Crystal & Symmetry & System & Method & Remark & Result \\
\hline
Ta6TeS3 & Amm2 & - & rev-vdW-DF2 & - & electronic density of states near the Fermi level (within about 0.4 eV) 0.560 states/eV per atom \\
V5Mo3 & P4/mmm & (110) surface, 10.7 Å film & DFT-r2SCAN & - & surface energy γ 2.74 J m⁻² \\
Ta2ThO7 & C2/m & N_O (site 1 of 7), on 1 of 28 sublattice sites & r2SCAN+rVV10 & - & cell spin magnetic moment 1 μB; largest atomic spin magnetic moment 0.656 μB \\
Ru3TbB2 & P6/mmm & O_B, 16.7% O-doped & DFT-PBEsol & - & cell length a 5.464 Å; unit cell dimension c 2.961 Å; mean dopant–neighbour distance over the 6 closest atoms 2.146 Å; per-atom volume change ΔV/V0 -0.105 % \\
Zn6S5Se & C2 & neutral Se_S (site 3 of 3), 36-site supercell, all Δμ = 0 relative to the elemental phases & DFT-HSE06 & - & E_form 0.24 eV \\
Ag2ClBr & Fmm2 & (100) surface plane, 5.6-Å-thick slab & DFT-r2SCAN & - & E_vac − E_CBM 3.93 eV \\
Zn2Au4LaMg & R-3m & (10-10) surface plane, 3.9-Å-thick slab & DFT-HSE06 & - & computed electronic band gap 0.00 eV \\
Mg2BaSb2 & C2/c & neutral O_i, 40-atom host supercell & HSEsol & - & computed maximum bandgap in the neighbourhood of the Fermi energy 1.406 eV; computed energy gap between occupied and unoccupied states 1.406 eV \\
MnPdTe4 & P2/m & - & DFT-PBEsol & - & net magnetization 0.41 μB per atom \\
BaScV2O8 & P-3m1 & - & AM05 & doubtful: the smearing may have much effect on the result & electronic density of states near the Fermi level (within about 0.4 eV) 0.724 states/eV per atom \\
Ni2Co5 & C2/m & - & EAM (force field) & - & Voigt–Reuss–Hill shear modulus 95.76 GPa; Hill-averaged Young's modulus 250.9 GPa; Poisson's ratio from the Hill-averaged bulk and shear moduli 0.310; polycrystalline longitudinal sound velocity 6.470 km/s; speed of sound (shear waves, polycrystal) 3.395 km/s; Debye characteristic temperature from elastic data 497.0 K \\
Ti4Zr & I4/m & (100) surface plane, 13.1-Å-thick slab & DFT-HSE06 & doubtful: it includes the strain energy of another functional's geometry & surface energy γ 1.81 J m⁻² \\